PET-MAD (a learned potential, unrelaxed) predicts that B for Si in plane 2 (site 2, with 1 Zr and 4 Si as neighbours) at a contact of amorphous Zr0.50Si0.50 on Si, sample 2 has a segregation energy from the bulk of 0.0674 eV.